Formula  Space group  Theory  Remark  Result  observed
L12 YPt3  -  r2SCAN+SOC  -  elastic constant C44 95.17 GPa; Poisson's ratio (Hill average) 0.316; longitudinal speed of sound in a polycrystal 4.234 km/s; transverse speed of sound in a polycrystal 2.198 km/s; elastic Debye temperature 283.7 K  -
VHfCN  #123  SevenNet-l3i5 (machine-learned potential)  -  elastic constant C44 115.6 GPa; Poisson's ratio (Hill average) 0.281; longitudinal speed of sound in a polycrystal 7.210 km/s; transverse speed of sound in a polycrystal 3.982 km/s; elastic Debye temperature 596.6 K  -
Pb2SnTiO6  P4mm  SevenNet-l3i5 (machine-learned potential)  doubtful: the cell is unstable against strain in DFT  elastic constant C44 42.37 GPa; Poisson's ratio (Hill average) 0.291; longitudinal speed of sound in a polycrystal 4.440 km/s; transverse speed of sound in a polycrystal 2.410 km/s; elastic Debye temperature 333.8 K  -
CoTiAl2  #160  EAM (force field)  doubtful: it relaxed to a cell whose proportions differ from the given one's by over 8%  elastic constant C44 32.41 GPa; Poisson's ratio (Hill average) 0.316; longitudinal speed of sound in a polycrystal 5.742 km/s; transverse speed of sound in a polycrystal 2.979 km/s; elastic Debye temperature 397.9 K  -
In3P2As  #156  GFN1-xTB (tight binding)  -  elastic constant C44 17.65 GPa; Poisson's ratio (Hill average) 0.354; Vickers hardness (empirical estimate) 3.049 GPa; longitudinal speed of sound in a polycrystal 4.256 km/s; transverse speed of sound in a polycrystal 2.024 km/s; elastic Debye temperature 225.9 K  -
SnSi2  #156  GFN1-xTB (tight binding)  -  elastic constant C44 25.39 GPa  -
HfWN2  #187  PET-OMat-S (machine-learned potential)  -  elastic constant C44 171.6 GPa; Poisson's ratio (Hill average) 0.243; longitudinal speed of sound in a polycrystal 6.172 km/s; transverse speed of sound in a polycrystal 3.596 km/s; elastic Debye temperature 533.7 K  -
PdPt3  #221  DFT-PBEsol  -  elastic constant C44 92.17 GPa; Poisson's ratio (Hill average) 0.377; longitudinal speed of sound in a polycrystal 4.356 km/s; transverse speed of sound in a polycrystal 1.934 km/s; elastic Debye temperature 264.4 K  -
face-centered cubic La  -  DFT (LDA)  -  elastic constant C44 24.47 GPa; Poisson's ratio (Hill average) 0.233; longitudinal speed of sound in a polycrystal 2.755 km/s; transverse speed of sound in a polycrystal 1.626 km/s; elastic Debye temperature 168.7 K  C44 18 GPa (fcc, single crystal, 298 K, metastable fcc phase), Poisson's ratio 0.28 (fcc, polycrystal, derived from measured elastic moduli), Debye temperature 132 K (fcc); La (P63/mmc): transverse speed of sound 1.5 km/s; La (hexagonal, P63/mmc): longitudinal speed of sound 2.77 km/s (293 K)
Ga3SbAs2  #156  DFT-PBEsol  -  elastic constant C44 32.93 GPa  -
SnPtS2Se2  #156  rVV10  -  elastic constant C44 12.34 GPa; Poisson's ratio (Hill average) 0.284  -
CdAs2O6  P-31m  MACE-MPA-0 (machine-learned potential)  -  elastic constant C44 39.43 GPa; Poisson's ratio (Hill average) 0.303; longitudinal speed of sound in a polycrystal 6.127 km/s; transverse speed of sound in a polycrystal 3.256 km/s; elastic Debye temperature 477.4 K  -